compound & system & functional & remark & nuclear quadrupole coupling constant C_Q of ¹⁷O [MHz] \\
\hline
amorphous InGaZnO₄ (a-InGaZnO₄) & O atom (bonded to 2 In, 1 Ga and 1 Zn; to 2 In and 1 Zn without the defect; 2.59 Å from the defect) at interstitial H (charge -1; as H on metal; nearest metals In at 1.8 Å, In at 1.9 Å, Ga at 3.1 Å, Ga at 3.2 Å and Zn at 3.4 Å) & HSE06 on r²SCAN geometries & such values missed their lab check; a learned potential made the glass; usually not the lowest form at this charge; includes a lasting rearrangement of the glass & 2.01 \\